Computed values

Compound & Functional & Energy from the start [eV] \\
\hline
Si: the Si(001) surface with 1 P and 1 H added, and 3 Si removed, structure ff92e6 & DFT-r2SCAN & -2.98 \\